| Formula | Symmetry | Functional | Remark | Result |
|---|---|---|---|---|
| HfOsP | P6̄2m, hexagonal | PET-MAD-S 1.6 (machine-learned potential) | - | volume per atom 15.1 Å^3/atom |
| NbTaW | Imma, orthorhombic | DFT (LDA) | doubtful: it includes the strain energy of another functional's geometry | ΔE_f 0.11 eV/atom |